We ran DFT-PBEsol on monoclinic MgGeN₂O₈ [C2/m] (remark: without LO-TO splitting) and found that its highest phonon wavenumber at q = 0 (without LO–TO splitting) is 1348 cm-1.
When tetragonal NbCoGa₂ [P4/mmm] (-2% uniaxial deformation along [100]) is calculated with HSE12s (remark: doubtful), the strain energy is 3.681 meV atom⁻¹ and the uniaxial normal stress (compression negative) is -3.199 GPa.